* Ba₂Rh₂IrB₂ (Cmcm): r2SCAN net spin moment 0.00 Bohr magnetons per atom
* BaCaSe₂ (R3̄m): PBE V/N 31.4 A^3/atom
* Hf₂Zr₃O₁₀ (Imm2): r2SCAN V/N 11.1 A^3/atom
* Pb₄Cu₃RuO₁₂ (R3): r2SCAN net spin moment 0.01 Bohr magnetons per atom
* Cr2RuGe (F-43m): r2SCAN net spin moment 0.01 Bohr magnetons per atom
* CeNi5 (P6/mmm): r2SCAN bulk elastic modulus 162 GPa
* Fe₃Ga₃O₈ (C2/m): r2SCAN+U V/N 10.5 A^3/atom
* Pt6Sn2Si (P-62m): r2SCAN shear modulus μ 40 GPa, Young's modulus E 112 GPa
* K₃CuO₂ (I4/mmm): r2SCAN formation energy -1.16 eV atom⁻¹
* Ba3Zn2F10 (I4/mmm), no spin: r2SCAN formation energy -3.52 eV atom⁻¹
* Fe₂B₃O₆(OH)₂ (Cm): r2SCAN+U V/N 7.5 A^3/atom
* BaGeP₂ (I4̄2d), non-spin-polarized: PBE V/N 26.4 A^3/atom
* MnCo₃C (Pm3̄m): PBE D_calc 7.69 g/cm3, ΔE vs. competing phases 83 meV atom⁻¹, E_coh per atom 5.30 eV atom⁻¹, density of states at the Fermi level 0.68 per eV per atom
* Sm₃Ir₂Si₂ (Cmcm): PBEsol f → unoccupied band transition energy within Hubbard-I 5.1 eV
* LiPt₆B (R3̄): r2SCAN formation energy -0.27 eV atom⁻¹
* Al(OH)3 (R3c): r2SCAN+D4 formation energy -1.89 eV atom⁻¹ [experiment: Al2O3(H2O)3 (P21/c): formation enthalpy = -618.2 kcal/mol (298 K)]
* CsYS2 (R3m): HSE06 V/N 29.2 A^3/atom
* LaIrGe₃ (I4mm): r2SCAN D_calc 9.09 g/cm3, ΔE vs. competing phases -56 meV atom⁻¹, density of states at the Fermi level 0.28 per eV per atom
* Sr3MnAsF5 (P4/nmm): r2SCAN+U D_calc 4.58 g/cm3, ΔE vs. competing phases -94 meV atom⁻¹
* HoRu2Si2 (I4/mmm): r2SCAN D_calc 8.58 g/cm3, ΔE vs. competing phases -169 meV atom⁻¹, density of states at the Fermi level 0.43 per eV per atom
* SrI₂ (C2/m): HSE06 calculated smallest valence-to-conduction band separation at the same k-point 5.10 eV
* CaAl₂O₄ (P2/m): r2SCAN shear modulus μ 101 GPa, Young's modulus E 250 GPa
* CsCoTiO4 (Pmmn): r2SCAN+rVV10 net spin moment 0.00 Bohr magnetons per atom
* Cs₂Pa(O₂)F₅ (C2/c): r2SCAN+rVV10 formation energy -3.26 eV atom⁻¹
* BiCuSeBr2 (Pnma): HSE06+D3 V/N 24.1 A^3/atom
* Mn₃Os (P1): r2SCAN D_calc 10.19 g/cm3, ΔE vs. competing phases -2 meV atom⁻¹, E_coh per atom 4.54 eV atom⁻¹, density of states at the Fermi level 0.58 per eV per atom
* LiCaBi (Pnma): HSE06 V/N 26.0 A^3/atom
* HfBe2 (P6/mmm): r2SCAN shear modulus μ 111 GPa, Young's modulus E 259 GPa
* Tm2O3 (P-3m1): r2SCAN (remark: 4f moments left out) net spin moment 0.00 Bohr magnetons per atom
* K₂HfCl₆ (Fm3̄m): r2SCAN electronic contribution to the dielectric constant from r2SCAN 2.88
* Cs2BiCl5 (C2/m): r2SCAN V/N 35.5 A^3/atom
* Zn₂SiS₄ (I4̄2m): r2SCAN calculated smallest valence-to-conduction band separation at the same k-point 3.73 eV